Computed values

## TiN(111), with a full layer of NH in the places of the next N, reaction N-H* + SiCl4 → N-SiCl3* + HCl (first ligand exchange), 0.93 nm² cell
r2SCAN+rVV10 results
zero-point correction to Ea from the adsorbed state: -0.14 eV
zero-point energy correction to the transition-state energy relative to the separated reactants: -0.13 eV
zero-point vibrational energy (ZPVE) correction to the adsorption energy of the reactant before it reacts: 0.01 eV
zero-point energy correction to the reaction energy from the separated reactants to the separated products: -0.10 eV

## MgO (magnesium oxide), Na_Mg–B_Mg center, charge -1, Cs symmetry, local vibrational mode: the 2nd highest of 3
HSE06 at r2SCAN's lattice results
remark: its lab check passed, but had no case like this
harmonic wavenumber: 788 cm^-1

## initially clean Rh(111) after adsorption of 16.1 N atoms per nm², reaction 1/2 N2(g) → N(surface), cell area 0.75 nm²
RPBE//r2SCAN+rVV10 results
remark: r2SCAN+rVV10 missed its lab check; a rebuilt layer, which a real surface needn't reach; r2SCAN+rVV10's magnetism here may be an artefact
mean energy of reaction for building up this coverage from zero: 0.92 eV
mean ΔE_rxn from 12.1 nm⁻² up to this coverage: 1.32 eV

## α-cristobalite SiO2(101) with 4.9 single silanols per nm², one impact of a neutral 25 eV Ar atom, normal incidence, b(H) = 0.60 Å and b(O) = 1.31 Å, with H 0.1 Å above and O 0.3 Å below the top, Ts = 0 K
r2SCAN results
remark: not checked against measurements; one trajectory, not a mean
ΔE_final of the relaxed Ar-holding slab and everything that left it, at rest, relative to the untouched slab plus free Ar: 2.17 eV